Computed values

crystal, space group, theory, net magnetization [μB/atom]
LiVO4C, P21/c, r2SCAN+U, 0.29
CuKRbCl4, P21/m, r2SCAN+rVV10, 0.00
RhMn2Cr, P4/mmm, r²SCAN, 1.17
Ti3Te5, P-1, r2SCAN+rVV10, 0.14